Calculated properties

Cl1 H1 I1 K1 (#6) was studied in PBEsol, where its compression modulus equals 6 GPa.